Q: What does PBEsol give for the N-doped (11-24)[1-100] symmetric tilt GB in hcp Ru (one solute atom per 0.65 nm²) (remark: only its sign in r2SCAN was checked against measurements)?
A: The ΔW$_{sep}$ per solute atom (Rice-Wang), solute at the most stable site of either fracture surface, negative for embrittlement is -0.95 eV.

Task: estimate the LAK on r²SCAN geometries result for a Zn atom (bonded to 4 O; to 5 O without the defect; 2.95 Å from the defect) at interstitial H (charge -1; as H on metal; nearest metals Zn at 1.8 Å, In at 1.8 Å, Zn at 3.0 Å, Ga at 3.0 Å and In at 3.0 Å) in amorphous indium gallium zinc oxide with an atomic ratio of In:Ga:Zn = 2:1:2 (remark: such values missed their lab check; a learned potential made the glass; usually not the lowest form at this charge; includes a lasting rearrangement of the glass).
Answer: ⁶⁷Zn NQCC (C_Q) 20.0 MHz

Task: estimate the r²SCAN+rVV10 result for Mn single atom + V_S(top) in free-standing 1H-WS$_{2}$ monolayer (at the transition state for passing through).
Answer: structural deformation energy of the sheet 5.55 eV

Q: What does r²SCAN give for a Zn atom (bonded to 4 O; 2.39 Å from the defect) at interstitial H (charge -1; as a hydroxyl; nearest metals In at 2.3 Å, Zn at 2.4 Å, Zn at 2.5 Å, Zn at 2.5 Å and Zn at 2.6 Å) in amorphous In-Zn oxide (In:Zn = 1:5) (remark: not checked against measurements; a learned potential made the glass; metals trap two of the electrons, and in HSE06 such forms are almost never as stable as charge +1; without the cell's charged background, about 0.2 eV higher per unit of positive charge; with the core hole its sign may differ)?
A: The ΔE$_{B}$(Zn 1s, initial state) with respect to the pristine-film Zn average is 0.06 eV and the initial-state contribution to the Zn 1s binding energy shift, referenced to the same atom with no defect present is -0.01 eV.